Calculated properties

crystal & space group & system & method & remark & result \\
\hline
ordered CsCl$_{0.75}$Br$_{0.25}$ & Pm-3m & Se$_\text{Br}$, 1 in every 4 substituted & MVS & - & net spin moment of the cell 0.994 μB; largest spin moment on one atom 0.507 μB \\
CsRb2IrO4 & I-4m2 & F substituting for O, 1 in 16 & GGA-PBEsol & - & net spin moment of the cell 7 μB; largest spin moment on one atom 0.764 μB \\
AlBa$_{2}$LiS$_{4}$ & P2$_{1}$/m & P$_\text{S}$ (site 1 of 3), 1 in every 16 substituted & GGA-PBEsol & - & net spin moment of the cell 1 μB; largest spin moment on one atom 0.397 μB \\
Ag2CdSnS3Se & Cm & Co substituting for Ag, 1 in 8 & r²SCAN & doubtful: the moment doesn't fit the electron count, so bands are partly filled on this k-mesh & net spin moment of the cell 2.167 μB; largest spin moment on one atom 1.988 μB \\
MgH6Cu3O6Cl2 & P-3m1 & neutral Cl interstitial, 36-atom cell & HLE17 & doubtful: the moment doesn't fit the electron count, so bands are partly filled on this k-mesh & net spin moment of the cell 5.429 μB; largest spin moment on one atom 0.523 μB \\
Na$_{2}$K$_{3}$RbAs$_{2}$ & P3m1 & V$_\text{Rb}^{0}$, simulation box of 32 atoms & GGA-PBEsol & doubtful & net spin moment of the cell 0.488 μB; largest spin moment on one atom 0.060 μB \\
GaYSe$_{2}$ & R-3m & Se$_\text{Ga}^{0}$, simulation box of 28 atoms & vdW-DF-cx & - & net spin moment of the cell 2.999 μB; largest spin moment on one atom 1.740 μB \\
ordered PbS$_{0.125}$Se$_{0.875}$ & Pmmm & V$_\text{Pb}^{0}$ (site 4 of 4), simulation box of 32 atoms & r2SCAN+rVV10 & doubtful: the moment doesn't fit the electron count, so bands are partly filled on this k-mesh & net spin moment of the cell 0.638 μB; largest spin moment on one atom 0.055 μB \\
Zr$_{2}$Hf$_{3}$SSe$_{9}$ & P3m1 & V$_\text{Se}^{0}$ (site 7 of 9), simulation box of 45 atoms & LDA & doubtful & net spin moment of the cell 0.002 μB; largest spin moment on one atom 0.000 μB \\
PdCo$_{4}$Ti$_{5}$ & P4/mmm & Ru$_\text{Co}$ (13-fold site), 1 in every 16 substituted & r²SCAN & doubtful & net spin moment of the cell 12.4 μB \\
NiWO4 & P2/c & Sc substituting for W, 1 in 4 & r²SCAN & not the ground state & net spin moment of the cell 5 μB; largest spin moment on one atom 1.602 μB \\
fergusonite lutetium niobate & - & P$_\text{O}$ (4-fold site), x_P = 6.25% & r²SCAN & - & net spin moment of the cell 1 μB; largest spin moment on one atom 0.454 μB \\
Fe$_{2}$MgP$_{2}$O$_{8}$ & P1 & V$_\text{O}^{0}$ (site 7 of 8), simulation box of 26 atoms & TASK & - & net spin moment of the cell 16 μB; largest spin moment on one atom 3.834 μB \\
lead tetroxide (Pb$_{3}$O$_{4}$) & Pbam & P$_\text{O}$ (3-fold site), 1 in every 16 substituted & r²SCAN & doubtful: the moment doesn't fit the electron count, so bands are partly filled on this k-mesh & net spin moment of the cell 0.875 μB; largest spin moment on one atom 0.294 μB \\
BiHgNaF$_{6}$ & P3 & H$_\text{i}^{0}$, simulation box of 27 atoms & PBEsol+D3 & - & net spin moment of the cell 1 μB; largest spin moment on one atom 0.359 μB \\
CsO$_{3}$Br & R3m & Se$_\text{Br}$, 1 in every 9 substituted & GGA-PBEsol & - & net spin moment of the cell 1 μB; largest spin moment on one atom 0.190 μB \\
LiNbO3-type zinc metatitanate & - & Si$_\text{Zn}$, 1 in every 8 substituted & r²SCAN & doubtful: two programs disagree under PBEsol & net spin moment of the cell 2 μB; largest spin moment on one atom 0.291 μB \\
α-uranyl oxide & P-3m1 & P$_\text{O}$ (2-fold site), 1 in every 27 substituted & LDA+U+SOC & - & net spin moment of the cell 1.009 μB; largest spin moment on one atom 0.277 μB; largest orbital moment on one atom, in size 0.064 μB \\
ordered AlP$_{0.75}$As$_{0.25}$ & Amm2 & V$_\text{P}^{0}$ (site 1 of 4), simulation box of 32 atoms & GGA-PBEsol & doubtful & net spin moment of the cell 0.331 μB; largest spin moment on one atom 0.029 μB \\
BaZnCr2O8 & R-3 & neutral Zn-on-Cr antisite, 36-atom cell & r²SCAN & - & net spin moment of the cell 4 μB; largest spin moment on one atom 1.020 μB \\
BiPbPO$_{5}$ & P-1 & Ge$_\text{P}$, 1 in every 6 substituted & GGA-PBEsol & - & net spin moment of the cell 1 μB; largest spin moment on one atom 0.170 μB \\
PdCaO$_{3}$ & P6$_{3}$22 & Ca$_\text{i}^{0}$, simulation box of 30 atoms & r2SCAN+SOC & - & net spin moment of the cell 1.997 μB; largest spin moment on one atom 0.392 μB; largest orbital moment on one atom, in size 0.030 μB \\
MoVCrO$_{7}$ & P-1 & Ti$_\text{Cr}$, 1 in every 4 substituted & GGA-PBEsol & - & net spin moment of the cell 8 μB; largest spin moment on one atom 2.215 μB \\
VTiCl$_{6}$ & C2/m & Zr$_\text{V}$, 1 in every 4 substituted & rVV10 & - & net spin moment of the cell 1 μB; largest spin moment on one atom 2.114 μB \\